First-principles data

CoPdGe2 [P21], (001) surface, 4.9 Å film by GGA-PBEsol => mean nearest-neighbor separation 2.393 Å, film thickness (nucleus to nucleus) 2.967 Å, closest atom–atom distance 2.388 Å
Al3P2As [I-4m2], (100) surface, 5.9 Å film by GGA-PBE => mean nearest-neighbor separation 2.383 Å, film thickness (nucleus to nucleus) 4.507 Å, closest atom–atom distance 2.349 Å
rock-salt BaO [No. 225], (001) facet, film thickness 5.5 Å by r²SCAN => mean nearest-neighbor separation 2.476 Å, film thickness (nucleus to nucleus) 2.712 Å, closest atom–atom distance 2.476 Å
BiSbTe3 [No. 12], two-dimensional (2D) nanosheet, 2-layer by PBE+D3(BJ) => mean nearest-neighbor separation 3.034 Å, vertical height h between the lowest and highest atoms 17.58 Å, average interlayer spacing 10.11 Å
scheelite-type PbWO4 [No. 88], (001) facet, film thickness 9.2 Å by GGA-PBE => mean nearest-neighbor separation 1.937 Å, film thickness (nucleus to nucleus) 7.935 Å, closest atom–atom distance 1.776 Å
MgZn3O4 [No. 8], (010) facet, film thickness 6.5 Å by GGA-PBEsol => mean nearest-neighbor separation 1.900 Å, film thickness (nucleus to nucleus) 4.997 Å, closest atom–atom distance 1.857 Å
Mg2CdO3 [No. 139], (110) facet, film thickness 6.7 Å by GGA-PBEsol => mean nearest-neighbor separation 2.121 Å, film thickness (nucleus to nucleus) 4.776 Å, closest atom–atom distance 2.063 Å
SnCuS2 [P4mm], sheet, 3 layers by rev-vdW-DF2 => mean nearest-neighbor separation 2.423 Å, vertical height h between the lowest and highest atoms 9.682 Å, average interlayer spacing 3.983 Å